Calculated properties

Calculations on cubic aluminum monophosphide with DFT (r2SCAN) yield a volume of 20.5 A^3/atom.
Calculations on trimanganese tellurate [R$\bar{3}$] with r2SCAN+U yield a net magnetic moment μ of 0.00 μ_B/atom.